| crystal | symmetry | case | method | result |
|---|---|---|---|---|
| Hf2CuGa3 | R-3m | - | r²SCAN | average energy of a set of vacancies 1.56 eV |
| chalcopyrite ZnGeSb2 | I-42d | neutral Zn vacancy | r2SCAN+rVV10 | M_tot(with vacancy) − M_tot(pristine) 0.00 Bohr magnetons |
| magnesium dimolybdate | P2₁/c, no. 14 | - | HSE06 | theoretical smallest valence-to-conduction band separation at the same k-point 5.11 eV; theoretical E_g^SOC 5.11 eV |
| InAsSe₃ | R3m, no. 160 | - | HSE06+D3 | net magnetization 0.0 μ_B/atom |
| Hf₃AlC₂ MAX phase | - | - | r²SCAN | cell volume per atom 15 A^3/atom |
| Hf₆N | P3̄1m, no. 162 | - | r2SCAN+rVV10 | ΔH_f -0.6 eV per atom |
| Ag₁₆Hg₈Ge₇ReO₃₂ | P1, no. 1 | - | r²SCAN | theoretical band gap 0.0 eV |
| Ti₃Si₂ | P4/mbm, no. 127 | - | r²SCAN | G-modulus 113 GPa; Young's modulus 271 GPa |
| MgCu₂Ga₃ | Immm, no. 71 | (0 1 3) face | r²SCAN | surface formation energy 1.0 J m⁻² |
| CeRh₂As₂ | P4/nmm, no. 129 | - | r²SCAN | ΔH_f -1.0 eV per atom |
| AuIn₂₄As₇Se₄₈ | P1, no. 1 | - | r2SCAN+rVV10 | mass per unit volume 5.53 g/cm^3; decomposition energy (negative if stable) 49 meV per atom; atomization energy per atom 3.22 eV per atom; DOS at E_F 0.00 per eV per atom |
| Ti2Mo2C3 | C2/m | (31-1) surface | RPBE | ΔE_O (RPBE) -1.11 eV |
| MgZn15Ge16As8P24 | P1 | (110) surface | r²SCAN | surface formation energy 0.9 J m⁻² |
| ZnAlAsSe | R3m, no. 160 | temperature: 300, carriers: electrons, doping: 19 | r²SCAN | n-type power factor anisotropy at 300 K (AMSET, best-axis peak over worst-axis value at the same doping) 1.1; maximum n-type thermoelectric figure of merit at 300 K for an assumed κ_L 0.18; conduction-band deformation potential 5.2 eV; ion-clamped dielectric constant passed to AMSET 7.3; DC dielectric constant specified in the AMSET settings 10.0; effective PO phonon energy ħω_PO 35 meV |
| V₂Mo₁₃ | P1̄, no. 2 | (1 0 1̄) face | r²SCAN | work function φ 4.0 eV |
| Bi₂Ge₃O₉ | P6₃/m, no. 176 | - | HSE06 | theoretical smallest valence-to-conduction band separation at the same k-point 4.53 eV |
| BaAg₃Al₅ | Cmcm, no. 63 | - | r²SCAN | mass per unit volume 5.26 g/cm^3; decomposition energy (negative if stable) 14 meV per atom; atomization energy per atom 3.37 eV per atom; DOS at E_F 0.32 per eV per atom |
| MgZnSn2(SO4)6 | R3 | - | r2SCANh | theoretical band gap 4.9 eV |
| ThTl₃ | Pm3̄m, no. 221 | - | r²SCAN | average energy of a set of vacancies 0.98 eV |
| Cd₂ZnO₃ | Imm2, no. 44 | (1 0 1) face | r²SCAN | surface formation energy 1.2 J m⁻² |
| ZrCo₂Si₂ | I4/mmm, no. 139 | - | r²SCAN | ΔH_f -0.7 eV per atom |
| CaH(BH₄) | Pmn2₁, no. 31 | - | HSE06 | theoretical smallest valence-to-conduction band separation at the same k-point 4.95 eV |
| Sc₅Au₂Sb | I4/mcm, no. 140 | - | r²SCAN | cell volume per atom 22 A^3/atom |
| ZrTiGe | P4/nmm, no. 129 | no spin | r²SCAN | mass per unit volume 6.46 g/cm^3; atomization energy per atom 5.56 eV per atom; DOS at E_F 0.806 per eV per atom |